A neutral B interstitial in GdPd2O4 in I41/a (28-atom cell, from the pure elements) was studied in DFT-HSE06 (remark: doubtful: it includes the strain energy of another functional's geometry), where its formation energy equals -3.40 eV.
Within r2SCAN+SOC, the neutral Ir vacancy (next to 10 Ir and 2 Zr) in ZrIr$_7$ in Fm$\bar{3}$m, cubic (32-atom cell, Ir-rich growth conditions) (remark: doubtful) is found to have a formation energy of 2.02 eV.
Within DFT (LDA), a neutral Cu-on-Co antisite in TaCo4Cu in F-43m (24-atom cell, from the pure elements) (remark: doubtful: it includes the strain energy of another functional's geometry) is found to have a formation energy of 0.29 eV.
Neutral antisite S on the Pb sublattice (site 2 of 3) in Pb$_3$SnSSe$_3$ in P1, triclinic (32-atom supercell, referenced to the pure elements) was studied in DFT-r2SCAN, where its formation energy equals 2.25 eV.
Within DFT-PBEsol, neutral antisite Cu on the Si sublattice (next to 6 Cu, 2 Hf and 1 Ti) in Hf$_2$TiCu$_4$Si$_4$ in C2/m, monoclinic (33-atom supercell, referenced to the pure elements) is found to have a formation energy of 0.95 eV.
Neutral antisite Ru on the As sublattice in RuAsP in P2/m, monoclinic (24-atom supercell, referenced to the pure elements) was studied in DFT-PBEsol, where its formation energy equals 3.85 eV.
Within DFT (LDA), a neutral V_Y center in YMn2Ge2 in I4/mmm, No. 139 (25-atom cell, μi = μi(pure element)) (remark: doubtful: it includes the strain energy of another functional's geometry) is found to have a formation energy of 4.45 eV.
Within DFT-HSE06, the neutral In vacancy (site 1 of 2) in indium sulfide in Fddd, orthorhombic (40-atom cell, S-rich growth conditions) (remark: doubtful: it includes the strain energy of another functional's geometry) is found to have a formation energy of 3.98 eV.
The neutral Zr vacancy in a sheet of ZrVTe$_4$ (36-atom supercell, referenced to the pure elements) was studied in r2SCAN+rVV10 (remark: doubtful: it includes the strain energy of another functional's geometry), where its formation energy equals 4.68 eV.
Within r2SCAN+SOC, neutral antisite Sc on the Y sublattice in YSc$_2$Rh$_3$ in P4/mmm, tetragonal (24-atom supercell, referenced to the pure elements) is found to have a formation energy of -0.37 eV.
The neutral Ge vacancy (site 1 of 3) in Ge$_3$Sb$_2$SeTe$_5$ in Cm, monoclinic (33-atom supercell, referenced to the pure elements) was studied in r2SCAN+rVV10, where its formation energy equals 0.22 eV.
Neutral antisite Y on the Hf sublattice in YHfSb in P4/nmm, tetragonal (24-atom supercell, referenced to the pure elements) was studied in DFT-PBEsol, where its formation energy equals 0.07 eV.
Within DFT-HSE06, the neutral Mo vacancy in MoNiAu$_2$ in P4mm, tetragonal (32-atom supercell, referenced to the pure elements) (remark: doubtful: it includes the strain energy of another functional's geometry) is found to have a formation energy of 1.58 eV.
Neutral antisite In on the Mg sublattice in MgInBi in F$\bar{4}$3m, cubic (24-atom supercell, referenced to the pure elements) was studied in DFT-r2SCAN (remark: doubtful), where its formation energy equals 0.72 eV.
The neutral Zn vacancy (site 5 of 7) in MgZn$_7$O$_8$ in Cm, monoclinic (32-atom supercell, referenced to the pure elements) was studied in rev-vdW-DF2 (remark: doubtful: it includes the strain energy of another functional's geometry), where its formation energy equals 5.63 eV.
The neutral O vacancy in Ba$_2$CdTeO$_6$ in R$\bar{3}$, rhombohedral (30-atom supercell, referenced to the pure elements) was studied in DFT-r2SCAN, where its formation energy equals 3.30 eV.